compound & symmetry & theory & result & expt. \\
\hline
WSeS & P-3m1 & strained cells' stresses (r2SCAN+rVV10) & longitudinal elastic constant cl (input to AMSET) 94 GPa & - \\
tetragonal In2GeTe4 & No. 82 & HSE06 hybrid DFT & theoretical bandgap energy 1.06 eV & - \\
orthorhombic Ca3In4Sn & No. 63 & r2SCAN+rVV10 & compression modulus 44 GPa & - \\
orthorhombic LaTaON2 & No. 69 & r2SCAN meta-GGA & magnetic moment per atom 0.00 Bohr magnetons per atom & - \\
orthorhombic TaW & No. 65 & Ziman's formula (on r2SCAN's electron-phonon coupling, with PBEsol's spin-orbit correction) & r2SCAN phonon-limited temperature coefficient of resistivity α at 300 K with any correction for spin-orbit coupling 0.361 % per K & - \\
orthorhombic Sr3Ag4Ga4(310) surface & No. 71 & r2SCAN meta-GGA & E_surf 0.75 J/m2 & - \\
Ba8In8O19 & Cm & HSE06 hybrid DFT & optical dielectric constant 4.09; lowest Γ-point optical vibrational wavenumber 52 cm⁻¹; highest zone-centre vibrational frequency including the LO shift 654 cm⁻¹; average polar-mode frequency ⟨ω⟩ 143 cm⁻¹ & - \\
cubic Ti3W & No. 225 & r2SCAN meta-GGA & maximum local moment m_max 0.98 Bohr magnetons; Js 0.38 T; abs(P(EF)) 16 %; min(E_non-FM) − EFM 35 meV per magnetic atom & - \\
tetragonal Zr3Si & No. 86 & r2SCAN meta-GGA & heat of formation -0.60 eV atom⁻¹ & formation enthalpy -52 kcal/mol, or -0.564 eV/atom (single crystal, 298.15 K) \\
β-MgPd3(110) surface & No. 221 & r2SCAN meta-GGA & work function Φ 4.47 eV & - \\
Sr3SnN3 & R-3 & r2SCAN meta-GGA & magnetic moment per atom 0.00 Bohr magnetons per atom & - \\
cubic AlZr4Se8 & No. 216 & r2SCAN meta-GGA & elastic shear modulus 27 GPa; elastic modulus 71 GPa & - \\